r2SCAN run on Al2Zn2La (I4/mmm, no. 139), neutral Al vacancy defect (VAl), 25-atom cell, chemical potentials of the pure elements (remark: doubtful: it includes the strain energy of another functional's geometry) finished: defect formation energy = 1.90 eV
PBEsol+D3(BJ) run on Ga4AsSb3 (P-4m2, no. 115), neutral Cu interstitial (Cu_i), 32-atom cell, chemical potentials of the pure elements (remark: doubtful: it includes the strain energy of another functional's geometry) finished: defect formation energy = 1.39 eV
r2SCAN run on SrPdZnGe2 (I-4m2), neutral Zn-on-Pd antisite, 25-atom cell, from the pure elements (remark: doubtful) finished: defect formation energy = 0.72 eV
optPBE-vdW run on Cu3YP2 (P-1, no. 2), neutral Cu interstitial (Cu_i), 24-atom cell, chemical potentials of the pure elements (remark: doubtful: it includes the strain energy of another functional's geometry) finished: defect formation energy = 2.72 eV
MACE-MPA-0+D3(BJ) (machine-learned potential) run on HgCd6S4Se3 (R3m, no. 160), neutral S interstitial (S_i), 42-atom cell, chemical potentials of the pure elements finished: defect formation energy = 0.96 eV
HSE06 run on Sc5AsSe4 (Immm), neutral Se-on-Sc antisite (site 2 of 3), 30-atom cell, from the pure elements (remark: doubtful: it includes the strain energy of another functional's geometry) finished: defect formation energy = 1.40 eV
SevenNet-0 (machine-learned potential) run on Ga3AlAs3Sb (R3m), neutral Sb-on-As antisite (site 2 of 6), 48-atom cell, from the pure elements finished: defect formation energy = 0.45 eV
PET-OMat-S (machine-learned potential) run on Ag2SbBS4 (Pmn21, no. 31), neutral B vacancy defect (VB), 32-atom cell, chemical potentials of the pure elements finished: defect formation energy = 1.69 eV
r²SCAN+D3(BJ) run on Sc3PdAg3O8 (C2/m), neutral O vacancy (next to 1 Ag, 1 Pd and 2 Sc), 30-atom cell, from the pure elements finished: defect formation energy = 2.35 eV
r2SCAN run on Ge7Si (Pm, no. 6), neutral Ge vacancy defect (VGe) (site 2 of 7), supercell of 32 atoms, under silicon-rich conditions finished: defect formation energy = 3.00 eV
r2SCAN run on Ga4CoIr2 (R-3m, no. 166), neutral Ir on the Ga site (IrGa) (11-fold site), 28-atom cell, chemical potentials of the pure elements finished: defect formation energy = 1.47 eV
PBEsol run on VHfTaC3 (P3m1), neutral V vacancy (site 1 of 2), 48-atom cell, from the pure elements finished: defect formation energy = 5.91 eV